First-principles data

| crystal | space group | case | method | remark | result |
|---|---|---|---|---|---|
| Si | Fd-3m | under a constant hydrostatic pressure of 4 GPa, in tension along [100], other stresses relaxed, stress and strain counted from the hydrostatic state | RPBE | not checked against measurements | tensile σ_ideal (first true-stress peak) 28.0 GPa; ε_eng at peak tensile stress 25 % |
| cubic ruthenium aluminide (RuAl) | Pm-3m, #221 | relaxed [100] tensile loading at a fixed hydrostatic pressure of −2 GPa, stress and strain measured from equilibrium at that pressure | RPBE | not checked against measurements | tensile σ_ideal (first true-stress peak) 20.6 GPa; ε_eng at peak tensile stress 15 % |
| cubic cadmium telluride (CdTe) | F-43m, #216 | under [110] uniaxial tensile stress | RPBE | the same calculation in r2SCAN missed its lab check | tensile σ_ideal (first true-stress peak) 4.53 GPa |
| InP | F-43m | ordered alloy with C on 1 of 8 P sites, neutral In8P7C cell of symmetry F-43m, in tension along [111], other stresses relaxed | RPBE | not checked against measurements; earlier instabilities weren't tested | tensile σ_ideal (first true-stress peak) 8.97 GPa; ε_eng at peak tensile stress 13.4 %; change in ideal tensile strength relative to the pure host -3.5 % |
| perfect crystal of C11b WSi2 | - | pulled normal to (101) at 0 K with the lateral lattice held and no shear, in its smallest cell, which allows no slip | RPBE | not checked against measurements | theoretical tensile strength (peak normal stress) 39.6 GPa |
| hexagonal ruthenium metal (Ru) | P6_3/mmc, #194 | under [10-10] uniaxial tensile stress | RPBE | the same calculation in r2SCAN missed its lab check | tensile σ_ideal (first true-stress peak) 36.2 GPa |
| rhombohedral aluminum oxide (Al2O3) | R-3c, #167 | corundum structure, uniaxial tension along [0001], all other stress components relaxed | DFT-PBEsol | the same calculation in r2SCAN missed its lab check; in r2SCAN an instability sets in before the peak | tensile σ_ideal (first true-stress peak) 63.6 GPa |
| cubic STO (SrTiO3) | Pm-3m, #221 | cubic perovskite structure, in tension along [100], other stresses relaxed | DFT-PBEsol | the same calculation in r2SCAN missed its lab check; in r2SCAN the structure is unstable, or nearly so, even before it's strained; earlier instabilities weren't tested | tensile σ_ideal (first true-stress peak) 24.2 GPa |
| AlN | P63mc | ordered alloy with Ga on 1 of 4 Al sites, wurtzite structure, neutral Al3GaN4 cell of symmetry P3m1, Ga fills whole (0001) planes, in tension along [0001], other stresses relaxed | DFT-r2SCAN | not checked against measurements; earlier instabilities weren't tested | tensile σ_ideal (first true-stress peak) 40.4 GPa; ε_eng at peak tensile stress 15 %; change in ideal tensile strength relative to the pure host -5.5 % |
| hexagonal cobalt (Co) | P6_3/mmc, #194 | relaxed [2-1-10] tensile loading at a fixed hydrostatic pressure of −2 GPa, stress and strain measured from equilibrium at that pressure | DFT-PBEsol | not checked against measurements; the functionals may not fail in the same way | tensile σ_ideal (first true-stress peak) 12.8 GPa; ε_eng at peak tensile stress 8.4 % |
| cubic gallium(III) arsenide (GaAs) | F-43m, #216 | under [211] uniaxial tensile stress | HSE06 on r²SCAN geometries | the same calculation in r2SCAN missed its lab check; a rough estimate, from a coarse k-mesh | ideal tensile strength (ITS) estimate at the critical strain from r2SCAN 13.9 GPa |
| gallium(III) nitride (GaN) | P6_3mc, #186 | ordered alloy with scandium at a site fraction x = 1/2 on the gallium sublattice, WZ structure, P3m1 GaScN2 cell, charge state q = 0, Sc substituted on whole (0001) planes, tension ∥ [0001], other σij = 0 | DFT-r2SCAN | not checked against measurements; earlier instabilities weren't tested | tensile σ_ideal (first true-stress peak) 27.7 GPa; ε_eng at peak tensile stress 18.9 %; change in ideal tensile strength relative to the pure host -19.9 % |
| cubic tungsten (W) | Im-3m, #229 | under [210] uniaxial tensile stress | RPBE | the same calculation in r2SCAN missed its lab check | tensile σ_ideal (first true-stress peak) 27.9 GPa |
| cubic cobalt disilicide (CoSi2) | Fm-3m, #225 | C1 (fluorite) structure, pulled along [111] with a hydrostatic tensile preload held at 2 GPa, other stresses relaxed, stress and strain net of the preload | DFT-PBEsol | not checked against measurements; in r2SCAN an instability sets in before the peak | tensile σ_ideal (first true-stress peak) 32.9 GPa; ε_eng at peak tensile stress 30 % |
| cubic elemental silver (Ag) | Fm-3m, #225 | under [110] uniaxial tensile stress | DFT-PBEsol | the same calculation in r2SCAN missed its lab check | tensile σ_ideal (first true-stress peak) 3.23 GPa |
| rhombohedral LN (LiNbO3) | R3c, #161 | LiNbO3-type crystal, [10-1-1] tensile test, cell otherwise free to relax | DFT-PBEsol | the same calculation in r2SCAN missed its lab check | tensile σ_ideal (first true-stress peak) 7.59 GPa |
| cubic carbon (C) | Fd-3m, #227 | [100] tensile test at a constant confining pressure of 8 GPa, other stresses relaxed, stress and strain measured from the hydrostatically compressed state | DFT-r2SCAN | not checked against measurements | tensile σ_ideal (first true-stress peak) 231.1 GPa; ε_eng at peak tensile stress 37.5 % |
| cubic copper (Cu) | Fm-3m, #225 | [111] tensile test at a constant confining pressure of 4 GPa, other stresses relaxed, stress and strain measured from the hydrostatically compressed state | DFT-PBEsol | not checked against measurements; in r2SCAN an instability sets in before the peak | tensile σ_ideal (first true-stress peak) 29.4 GPa; ε_eng at peak tensile stress 25 % |
| cubic iridium (Ir) | Fm-3m, #225 | under [211] uniaxial tensile stress | DFT-r2SCAN | this method missed its lab check; in r2SCAN an instability sets in before the peak | tensile σ_ideal (first true-stress peak) 42.0 GPa; normalised ideal strength σid/E 0.068 |
| Rh | Fm-3m | in tension along [111], other stresses relaxed | DFT-PBEsol | the same calculation in r2SCAN missed its lab check; in r2SCAN an instability sets in before the peak | tensile σ_ideal (first true-stress peak) 43.0 GPa |
| TiN | Fm-3m | in tension along [100], other stresses relaxed | DFT-r2SCAN | this method missed its lab check; in r2SCAN an instability sets in before the peak | tensile σ_ideal (first true-stress peak) 34.1 GPa; normalised ideal strength σid/E 0.058 |
| cubic gallium(III) phosphide (GaP) | F-43m, #216 | under [100] uniaxial tensile stress | RPBE | the same calculation in r2SCAN missed its lab check | tensile σ_ideal (first true-stress peak) 22.3 GPa |
| cubic germanium (Ge) | Fd-3m, #227 | under [100] uniaxial tensile stress | RPBE | the same calculation in r2SCAN missed its lab check | tensile σ_ideal (first true-stress peak) 13.4 GPa |
| ZrN | Fm-3m | in tension along [100], other stresses relaxed | RPBE | the same calculation in r2SCAN missed its lab check; in r2SCAN an instability sets in before the peak | tensile σ_ideal (first true-stress peak) 25.4 GPa |
| cubic nickel monoaluminide (NiAl) | Pm-3m, #221 | relaxed [111] tensile loading at a fixed hydrostatic pressure of −2 GPa, stress and strain measured from equilibrium at that pressure | DFT-PBEsol | not checked against measurements; in r2SCAN an instability sets in before the peak | tensile σ_ideal (first true-stress peak) 22.1 GPa; ε_eng at peak tensile stress 25 % |
| cubic molybdenum (Mo) | Im-3m, #229 | [100] tensile test at a constant confining pressure of 8 GPa, other stresses relaxed, stress and strain measured from the hydrostatically compressed state | RPBE | not checked against measurements | tensile σ_ideal (first true-stress peak) 29.5 GPa; ε_eng at peak tensile stress 12.5 % |
| hexagonal tantalum mononitride (TaN) | P-6m2, #187 | WC-type crystal, [2-1-10] tensile test, cell otherwise free to relax | RPBE | the same calculation in r2SCAN missed its lab check | tensile σ_ideal (first true-stress peak) 59.1 GPa |
| monoclinic hafnia (HfO2) | P2_1/c, #14 | baddeleyite lattice, a < b < c, β = 100°, stretched along [001], other σij = 0 | HSE06 on r²SCAN geometries | the same calculation in r2SCAN missed its lab check | ideal tensile strength (ITS) estimate at the critical strain from r2SCAN 15.5 GPa |
| hexagonal silicon nitride (Si3N4) | P6_3/m, #176 | β-Si3N4 structure, uniaxial tensile stress along [0001] | DFT-r2SCAN | this method missed its lab check | tensile σ_ideal (first true-stress peak) 58.8 GPa; normalised ideal strength σid/E 0.110 |
| cubic tantalum metal (Ta) | Im-3m, #229 | under [111] uniaxial tensile stress | RPBE | the same calculation in r2SCAN missed its lab check; in r2SCAN an instability sets in before the peak | tensile σ_ideal (first true-stress peak) 26.9 GPa |
| orthorhombic nickel monosilicide (NiSi) | Pnma, #62 | MnP-type, b < a < c, uniaxial tension along [101], all other stress components relaxed | RPBE | the same calculation in r2SCAN missed its lab check; not well converged with the k-mesh, so an early peak may not be real; the crystal gives way abruptly | tensile σ_ideal (first true-stress peak) 3.70 GPa |
| ZnO | P63mc | wurtzite structure, in tension along [10-10], other stresses relaxed | HSE06 on r²SCAN geometries | the same calculation in r2SCAN missed its lab check | ideal tensile strength (ITS) estimate at the critical strain from r2SCAN 20.2 GPa |